Calculated properties

Cs₃CrF₇ in Pbam was studied in r2SCAN+U, where its valence-band effective DOS at 300 K equals 1.6e+21 per cm³, its separation of the two highest valence bands in the VBM spin channel equals 0.00 eV and its ΔE to VB top of opposite spin equals 0.00 eV.

Within r2SCAN+rVV10, KLiNpCl₅ in C2/c is found to have a valence-band effective DOS at 300 K of 4.2e+20 per cm³, a separation of the two highest valence bands in the VBM spin channel of 0.00 eV and a ΔE to VB top of opposite spin of 2.89 eV.

Within r2SCAN, Ce₂CdZnAs₂O₂ in P4̄m2 is found to have a valence-band effective DOS at 300 K of 9.8e+20 per cm³, a separation of the two highest valence bands in the VBM spin channel of 0.00 eV and a ΔE to VB top of opposite spin of 0.75 eV.

Within r2SCAN+rVV10, Na₃Ce₂PuTe₆ in C2/m is found to have a valence-band effective DOS at 300 K of 1.5e+21 per cm³, a separation of the two highest valence bands in the VBM spin channel of 0.00 eV and a ΔE to VB top of opposite spin of 0.80 eV.

Within r2SCAN+U, CoV₃(PO₄)₄ in P1 is found to have a valence-band effective DOS at 300 K of 3.3e+20 per cm³, a separation of the two highest valence bands in the VBM spin channel of 0.08 eV and a ΔE to VB top of opposite spin of 1.02 eV.

CuCdCl4·4H2O in P-1 was studied in r2SCAN+rVV10, where its valence-band effective DOS at 300 K equals 3.7e+20 per cm³ and its separation of the two highest valence bands in the VBM spin channel equals 0.16 eV.

Within r2SCAN+U, Li₆FeO₄ in P4₂/nmc is found to have a valence-band effective DOS at 300 K of 3.9e+20 per cm³, a separation of the two highest valence bands in the VBM spin channel of 0.00 eV and a ΔE to VB top of opposite spin of 1.39 eV.

Within r2SCAN+rVV10, CeSCl in Pbca is found to have a valence-band effective DOS at 300 K of 2e+20 per cm³, a separation of the two highest valence bands in the VBM spin channel of 0.00 eV and a ΔE to VB top of opposite spin of 1.59 eV.

TlInUCl₆ in P3̄1c was studied in r2SCAN+U, where its valence-band effective DOS at 300 K equals 2.3e+19 per cm³, its separation of the two highest valence bands in the VBM spin channel equals 0.00 eV and its ΔE to VB top of opposite spin equals 0.52 eV.

Within r2SCAN+rVV10, KSr₂NpBr₈ in P2/m is found to have a valence-band effective DOS at 300 K of 4.9e+20 per cm³, a separation of the two highest valence bands in the VBM spin channel of 0.05 eV and a ΔE to VB top of opposite spin of 1.68 eV.

Within r2SCAN+U, CrNbVO₆ in P4₂nm is found to have a valence-band effective DOS at 300 K of 6.1e+20 per cm³, a separation of the two highest valence bands in the VBM spin channel of 0.00 eV and a ΔE to VB top of opposite spin of 0.75 eV.

Within r2SCAN+U, K₃Mg₂MnF₉ in P3̄m1 is found to have a valence-band effective DOS at 300 K of 2.3e+21 per cm³, a separation of the two highest valence bands in the VBM spin channel of 0.00 eV and a ΔE to VB top of opposite spin of 2.88 eV.